Within ωB97X-D3(BJ), gaseous RuCl4⁺ (doublet, cation of: ruthenium tetrachloride) is found to have a Ru–Cl distance (center to ligand) of 2.114 Å, a narrowest Cl–Ru–Cl angle of 107 deg and a maximum Cl-Ru-Cl angle of 111 deg.
Within ωB97X-D3(BJ), gaseous RuCl2Br2 (name: dibromodichlororuthenium) is found to have a Ru–Cl distance (center to ligand) of 2.160 Å, a Ru–Br distance (center to ligand) of 2.297 Å, a Br–Ru–Br angle of 106 deg, a smallest Br–Ru–Cl bond angle of 109 deg, a ∠(Br–Ru–Cl)_max of 110 deg and a Cl–Ru–Cl angle of 113 deg.
gaseous RuCl(CO)4⁻ (singlet, anion of: tetracarbonylchlororuthenium) was studied in ωB97X-D3(BJ), where its distance between Ru and Cl equals 2.468 Å, its shortest center-to-ligand Ru-C distance equals 1.848 Å, its longest center-to-ligand Ru–C distance equals 1.935 Å, its narrowest C–Ru–C angle equals 93 deg, its maximum C-Ru-C angle equals 120 deg and its smallest C–Ru–Cl bond angle equals 87 deg.
the product-side complex along the gas-phase abstraction path from RuCl4 + SiCl3 to RuCl3 + SiCl4 (multiplicity: doublet) was studied in ωB97X-D3(BJ), where its distance between the Ru and Cl atoms whose bond is broken in the reaction equals 2.52 Å, its MBO(Ru–Cl) for the bond broken during the reaction equals 0.37, its Si–Cl separation for the bond created by the reaction equals 2.06 Å and its Si-Cl MBO (bond formed on reaction) equals 1.05.